DFT results

Al3.5In0.5C3 [R-3m], random alloy / DFT-r2SCAN / mean nearest neighbour distances (Al–C) 2.08 Å / mean nearest neighbour distances (In–C) 2.25 Å
Cu₂Zn₀.₂₅Co₀.₇₅GeS₄ [I4̄2m, No. 121], randomly substituted solid solution / DFT-r2SCAN / mean nearest neighbour distances (Zn–S) 2.34 Å / mean nearest neighbour distances (Co–S) 2.29 Å
Pd₀.₂₅Rh₀.₇₅Te [P6₃/mmc, No. 194], randomly substituted solid solution / DFT-r2SCAN / mean nearest neighbour distances (Pd–Pd) 2.80 Å / mean nearest neighbour distances (Pd–Rh) 2.85 Å / mean nearest neighbour distances (Pd–Te) 2.80 Å / mean nearest neighbour distances (Rh–Rh) 2.87 Å / mean nearest neighbour distances (Rh–Te) 2.73 Å
SrZr₀.₃₇₅Hf₀.₆₂₅O₃ [Pnma, No. 62], randomly substituted solid solution / DFT-r2SCAN / mean nearest neighbour distances (Zr–O) 2.10 Å / mean nearest neighbour distances (Hf–O) 2.08 Å
Ca(V₀.₇₅Sc₀.₂₅)₂O₄ [P2₁/c, No. 14], randomly substituted solid solution / r2SCAN+U / mean nearest neighbour distances (V–O) 2.05 Å / mean nearest neighbour distances (Sc–O) 2.10 Å
Ge₀.₂₃₈Ti₀.₇₆₂O₂ [P4₂/mnm, No. 136], randomly substituted solid solution / DFT-r2SCAN / mean nearest neighbour distances (Ge–O) 1.90 Å / mean nearest neighbour distances (Ti–O) 1.96 Å
Nb2Al0.25Ga0.75C [P63/mmc], random alloy / DFT-r2SCAN / mean nearest neighbour distances (Nb–Al) 2.84 Å / mean nearest neighbour distances (Nb–Ga) 2.84 Å / mean nearest neighbour distances (Al–Al) 3.11 Å / mean nearest neighbour distances (Al–Ga) 3.12 Å / mean nearest neighbour distances (Ga–Ga) 3.14 Å
Mo(S₀.₂₅Te₀.₇₅)₂ [P6₃/mmc, No. 194], randomly substituted solid solution / r2SCAN+rVV10 / mean nearest neighbour distances (Mo–S) 2.42 Å / mean nearest neighbour distances (Mo–Te) 2.72 Å
InSb₀.₉₃₃N₀.₀₆₇ [F4̄3m, No. 216], randomly substituted solid solution / r2SCAN+rVV10 / mean nearest neighbour distances (In–Sb) 2.82 Å / mean nearest neighbour distances (In–N) 2.26 Å
(Y₀.₁₀₄La₀.₈₉₆)₂O₃ [Ia3̄, No. 206], randomly substituted solid solution / DFT-r2SCAN / mean nearest neighbour distances (Y–O) 2.33 Å / mean nearest neighbour distances (La–O) 2.44 Å
AgInTe1.8Se0.2 [I-42d], random alloy / r2SCAN+rVV10 / mean nearest neighbour distances (Ag–Te) 2.77 Å / mean nearest neighbour distances (Ag–Se) 2.65 Å / mean nearest neighbour distances (In–Te) 2.80 Å / mean nearest neighbour distances (In–Se) 2.63 Å
SbBiSe3 [Pnma], random alloy / r2SCAN+rVV10 / mean nearest neighbour distances (Sb–Se) 2.91 Å / mean nearest neighbour distances (Bi–Se) 2.95 Å
Cr₀.₇₅Ni₀.₂₅B [Cmcm, No. 63], randomly substituted solid solution / DFT-r2SCAN / mean nearest neighbour distances (Cr–B) 2.18 Å / mean nearest neighbour distances (Ni–B) 2.17 Å
Pd₀.₂₅₄Co₀.₇₄₆ [Fm3̄m, No. 225], randomly substituted solid solution / DFT-r2SCAN / mean nearest neighbour distances (Pd–Pd) 2.64 Å / mean nearest neighbour distances (Pd–Co) 2.61 Å / mean nearest neighbour distances (Co–Co) 2.54 Å
FePt₀.₇₅Pd₀.₂₅ [P4/mmm, No. 123], randomly substituted solid solution / DFT-r2SCAN / mean nearest neighbour distances (Fe–Pt) 2.68 Å / mean nearest neighbour distances (Fe–Pd) 2.69 Å / mean nearest neighbour distances (Pt–Pt) 2.74 Å / mean nearest neighbour distances (Pt–Pd) 2.74 Å / mean nearest neighbour distances (Pd–Pd) 2.72 Å
Cr0.25Mo0.75 [Im-3m], random alloy / DFT-r2SCAN / mean nearest neighbour distances (Cr–Cr) 2.67 Å / mean nearest neighbour distances (Cr–Mo) 2.69 Å / mean nearest neighbour distances (Mo–Mo) 2.69 Å
GaSb₀.₉₃₃N₀.₀₆₇ [F4̄3m, No. 216], randomly substituted solid solution / r2SCAN+rVV10 / mean nearest neighbour distances (Ga–Sb) 2.64 Å / mean nearest neighbour distances (Ga–N) 2.07 Å
ScAg₃Au [I4/m, No. 87], randomly substituted solid solution / DFT-r2SCAN / mean nearest neighbour distances (Sc–Ag) 2.94 Å / mean nearest neighbour distances (Sc–Au) 2.88 Å / mean nearest neighbour distances (Ag–Ag) 2.92 Å / mean nearest neighbour distances (Ag–Au) 2.94 Å / mean nearest neighbour distances (Au–Au) 2.98 Å
Sr₀.₀₈₃Ca₀.₉₁₇Ta₂O₆ [Pnma, No. 62], randomly substituted solid solution / DFT-r2SCAN / mean nearest neighbour distances (Sr–O) 2.54 Å / mean nearest neighbour distances (Ca–O) 2.48 Å
Ta₀.₅V₀.₅ [Im3̄m, No. 229], randomly substituted solid solution / DFT-r2SCAN / mean nearest neighbour distances (Ta–Ta) 2.81 Å / mean nearest neighbour distances (Ta–V) 2.74 Å / mean nearest neighbour distances (V–V) 2.67 Å
Cu₂ZnSiSe₃S [Pmn2₁, No. 31], randomly substituted solid solution / DFT-r2SCAN / mean nearest neighbour distances (Cu–Se) 2.41 Å / mean nearest neighbour distances (Cu–S) 2.29 Å / mean nearest neighbour distances (Zn–Se) 2.47 Å / mean nearest neighbour distances (Zn–S) 2.38 Å / mean nearest neighbour distances (Si–Se) 2.30 Å / mean nearest neighbour distances (Si–S) 2.17 Å
FeCo₀.₅Si₀.₅ [Pm3̄m, No. 221], randomly substituted solid solution / DFT-r2SCAN / mean nearest neighbour distances (Fe–Co) 2.45 Å / mean nearest neighbour distances (Fe–Si) 2.42 Å
Zr₀.₈₇₅Nb₀.₁₂₅O₂ [P2₁/c, No. 14], randomly substituted solid solution / DFT-r2SCAN / mean nearest neighbour distances (Zr–O) 2.16 Å / mean nearest neighbour distances (Nb–O) 2.13 Å
ZnSn(As₀.₇₅P₀.₂₅)₂ [I4̄2d, No. 122], randomly substituted solid solution / r2SCAN+rVV10 / mean nearest neighbour distances (Zn–As) 2.45 Å / mean nearest neighbour distances (Zn–P) 2.37 Å / mean nearest neighbour distances (Sn–As) 2.61 Å / mean nearest neighbour distances (Sn–P) 2.54 Å
Pd₀.₇₄₆Au₀.₂₅₄ [Fm3̄m, No. 225], randomly substituted solid solution / DFT-r2SCAN / mean nearest neighbour distances (Pd–Pd) 2.79 Å / mean nearest neighbour distances (Pd–Au) 2.81 Å / mean nearest neighbour distances (Au–Au) 2.84 Å
Ag1.267Cu0.733ZnSnS4 [I-42m], random alloy / DFT-r2SCAN / mean nearest neighbour distances (Ag–S) 2.52 Å / mean nearest neighbour distances (Cu–S) 2.31 Å
CuAl0.9Sc0.1O2 [R-3m], random alloy / DFT-r2SCAN / mean nearest neighbour distances (Al–O) 1.91 Å / mean nearest neighbour distances (Sc–O) 2.07 Å
MgSeS (S fraction 0.756) [F4̄3m, No. 216], randomly substituted solid solution / r2SCAN+rVV10 / mean nearest neighbour distances (Mg–Se) 2.55 Å / mean nearest neighbour distances (Mg–S) 2.45 Å
Cd₀.₅Mg₀.₅GeAs₂ [I4̄2d, No. 122], randomly substituted solid solution / r2SCAN+rVV10 / mean nearest neighbour distances (Cd–As) 2.64 Å / mean nearest neighbour distances (Mg–As) 2.60 Å
Ta₀.₇₅Zr₀.₂₅Ir₃ [Pm3̄m, No. 221], randomly substituted solid solution / DFT-r2SCAN / mean nearest neighbour distances (Ta–Ir) 2.76 Å / mean nearest neighbour distances (Zr–Ir) 2.79 Å
Sc₀.₇₅Zr₀.₂₅Al₃ [Pm3̄m, No. 221], randomly substituted solid solution / DFT-r2SCAN / mean nearest neighbour distances (Sc–Al) 2.89 Å / mean nearest neighbour distances (Zr–Al) 2.90 Å
Hf0.762Pt0.238Se2 [P-3m1], random alloy / r2SCAN+rVV10 / mean nearest neighbour distances (Hf–Se) 2.67 Å / mean nearest neighbour distances (Pt–Se) 2.55 Å